First-principles data

Within HSE06, Ba<sub>2</sub>BeSiO<sub>2</sub>N<sub>2</sub> [C2/m, monoclinic] is found to have a computed minimum direct band gap of 4.14 eV.

Within HSE06, Ce<sub>2</sub>Y<sub>2</sub>O<sub>7</sub> [Fd-3m, cubic] is found to have a computed minimum direct band gap of 3.24 eV.

Within HSE06, corundum-type vanadium sesquioxide [R-3c, rhombohedral] is found to have a computed minimum direct band gap of 2.15 eV and a density ρ of 4.95 g/cm^3. As measured, V2O3 (R-3c) has a density of 4.87 g/cm³ (corundum, given as specific gravity). As measured, V2O3 (monoclinic, C2/c) has an optical gap of 0.66 eV (low-temperature insulating phase).

Within HSE06, Sr<sub>4</sub>Sb<sub>6</sub>O<sub>19</sub> [Pn-3, cubic] is found to have a computed minimum direct band gap of 4.05 eV.

NaLi<sub>2</sub>Tl<sub>3</sub>Cu<sub>2</sub>In<sub>2</sub>S<sub>10</sub> [C2, monoclinic] was studied in HSE06, where its computed minimum direct band gap equals 1.17 eV and its computed band gap with SOC equals 1.18 eV.

Cd<sub>4</sub>SeS<sub>3</sub> [I4/mmm, tetragonal] was studied in HSE06, where its computed minimum direct band gap equals 1.75 eV and its computed band gap with SOC equals 0.79 eV.

silver bifluoride [I4/mcm, tetragonal] was studied in HSE06, where its computed minimum direct band gap equals 3.64 eV and its computed band gap with SOC equals 3.34 eV.

Within r2SCAN+U, CdVO<sub>3</sub> [P2<sub>1</sub>/c, monoclinic] is found to have a computed minimum direct band gap of 0.89 eV.

La<sub>5</sub>Zn<sub>3</sub>P<sub>3</sub>O<sub>5</sub>Br<sub>2</sub> [P4/nmm, tetragonal] was studied in r2SCAN+rVV10, where its computed minimum direct band gap equals 0.89 eV.

Within HSE06, Rb<sub>2</sub>CdO<sub>2</sub> [I4/mmm, tetragonal] is found to have a computed minimum direct band gap of 3.03 eV and a computed band gap with SOC of 3.01 eV.

RaSnAs<sub>2</sub> [I4/mcm, tetragonal] was studied in HSE06, where its computed minimum direct band gap equals 1.33 eV.

AgCuTh<sub>2</sub>N<sub>2</sub>Se<sub>2</sub> [Pccm, orthorhombic] was studied in HSE06, where its computed minimum direct band gap equals 1.87 eV, its computed band gap with SOC equals 1.73 eV, its density ρ equals 8.95 g/cm^3 and its formation energy with respect to competing phases equals 2 meV atom⁻¹.

Within HSE06, NbO(AsO<sub>4</sub>) [P4/n, tetragonal] is found to have a computed minimum direct band gap of 5.03 eV and a computed band gap with SOC of 4.80 eV.

Within HSE06, AgAuSe [C2/m] is found to have a computed minimum direct band gap of 1.59 eV and a computed band gap with SOC of 1.22 eV.

HgCdSi<sub>2</sub>As<sub>4</sub> [I-4, tetragonal] was studied in HSE06, where its computed minimum direct band gap equals 0.95 eV.

Within HSE06, Cu<sub>5</sub>In<sub>2</sub>Al<sub>3</sub>O<sub>10</sub> [C2/m, monoclinic] is found to have a computed minimum direct band gap of 2.69 eV and a computed band gap with SOC of 2.66 eV.

Within HSE06, ScAl(BO3)2 [P2/c] is found to have a computed minimum direct band gap of 6.55 eV.

CsK<sub>2</sub>B<sub>6</sub>O<sub>10</sub>Br [Cm, monoclinic] was studied in PBE0, where its computed minimum direct band gap equals 7.20 eV, its computed band gap with SOC equals 7.13 eV and its density ρ equals 3.13 g/cm^3.

Sr<sub>10</sub>As<sub>2</sub>Se<sub>7</sub> [P-1, triclinic] was studied in HSE06, where its computed minimum direct band gap equals 1.92 eV.

Within HSE06, CuNb2F14 [C2] is found to have a computed minimum direct band gap of 2.54 eV and a computed band gap with SOC of 2.48 eV.

Within HSE06, H<sub>4</sub>Si<sub>2</sub>C<sub>2</sub>OF<sub>2</sub> [Imm2, orthorhombic] is found to have a computed minimum direct band gap of 6.60 eV.

Within HSE06, LiSi<sub>2</sub>N<sub>3</sub> [Cmc2<sub>1</sub>, orthorhombic] is found to have a computed minimum direct band gap of 6.97 eV.

Within HSE06, RbScTeS [R-3m, rhombohedral] is found to have a computed minimum direct band gap of 1.34 eV and a computed band gap with SOC of 0.50 eV.

Mg<sub>7</sub>Zn<sub>3</sub>Ni<sub>5</sub>O<sub>15</sub> [P1, triclinic] was studied in HSE06, where its computed minimum direct band gap equals 4.72 eV, its density ρ equals 5.36 g/cm^3 and its formation energy with respect to competing phases equals 29 meV atom⁻¹.